formula, space group, case, functional, result
Na2TaNbO6, "R3, rhombohedral", under biaxial strain of +1.5% in the (0001) plane, PBE, E(ε) − E(0) 5.103 meV atom⁻¹; ⟨σ∥⟩ (tension positive) 4.039 GPa
InGaPAs, "R3m, rhombohedral", under biaxial strain of +1.5% in the (0001) plane, GFN1-xTB (tight binding), E(ε) − E(0) 3.812 meV atom⁻¹; ⟨σ∥⟩ (tension positive) 1.632 GPa
LuNi4Sn, F-43m, -1% biaxial strain in the (001) plane, MACE-MPA-0 (machine-learned potential), E(ε) − E(0) 1.124 meV atom⁻¹; ⟨σ∥⟩ (tension positive) -1.284 GPa
hexagonal lanthanum oxysulfide, "P-3m1, trigonal", under biaxial strain of +1.2% in the (11-20) plane, PBEsol, E(ε) − E(0) 2.810 meV atom⁻¹; ⟨σ∥⟩ (tension positive) 2.046 GPa
WMo3S8, "Imm2, orthorhombic", "-1.5% equibiaxial strain in (010), other strain components zero", PBE+D3(BJ), E(ε) − E(0) 7.743 meV atom⁻¹; ⟨σ∥⟩ (tension positive) -4.633 GPa
Pb2SSe, -, "sheet, -0.75% biaxial strain in its plane", PBEsol, E(ε) − E(0) 1.403 meV atom⁻¹; mean in-plane stress (σxx + σyy)/2 (negative in compression) -0.659 N/m
rock-salt TiN, Fm-3m, "+2% biaxial strain in the (001) plane, other dimensions held", MEAM (force field), E(ε) − E(0) 16.28 meV atom⁻¹; ⟨σ∥⟩ (tension positive) 12.99 GPa
perovskite lanthanum scandate, -, under biaxial strain of +1% in the (001) plane, PET-OMat-S (machine-learned potential), E(ε) − E(0) 2.129 meV atom⁻¹; ⟨σ∥⟩ (tension positive) 2.490 GPa
In2Ga2AlAs5, Imm2, "+3.6% biaxial strain in the (001) plane, other dimensions held", PBEsol, E(ε) − E(0) 25.58 meV atom⁻¹; ⟨σ∥⟩ (tension positive) 4.293 GPa
CdZnSSe, "R3m, rhombohedral", under biaxial strain of +1% in the (0001) plane, r2SCAN, E(ε) − E(0) 1.502 meV atom⁻¹; ⟨σ∥⟩ (tension positive) 0.993 GPa
Hf3ZrO8, "P-42m, tetragonal", -2% strain applied along the [001] axis, PBEsol, E(ε) − E(0) 4.409 meV atom⁻¹; uniaxial stress σ (positive in tension) -6.643 GPa
Na2TiMoO6, "R3, rhombohedral", under biaxial strain of +1.5% in the (0001) plane, PET-OMAD-S (machine-learned potential), E(ε) − E(0) 3.778 meV atom⁻¹; ⟨σ∥⟩ (tension positive) 3.435 GPa
MgZnO2, "R3m, rhombohedral", under biaxial strain of -2.25% in the (10-10) plane, PET-OMAD-S (machine-learned potential), E(ε) − E(0) 6.966 meV atom⁻¹; ⟨σ∥⟩ (tension positive) -4.180 GPa
Sr3ZrTiRuO9, P3m1, -0.8% uniaxial strain along [0001], MACE-MPA-0 (machine-learned potential), E(ε) − E(0) 0.434 meV atom⁻¹; uniaxial stress σ (positive in tension) -1.320 GPa
sodium hydrogen sulfate (NaHSO4), "P21/c, monoclinic", +2.4% shear deformation between [100] and [010], PBE, E(ε) − E(0) 0.398 meV atom⁻¹; tangential stress 0.416 GPa
Zr2Ga3Al3, "I-4m2, tetragonal", "+1.6% equibiaxial strain in (001), other strain components zero", PET-OMAD-S (machine-learned potential), E(ε) − E(0) 5.871 meV atom⁻¹; ⟨σ∥⟩ (tension positive) 3.389 GPa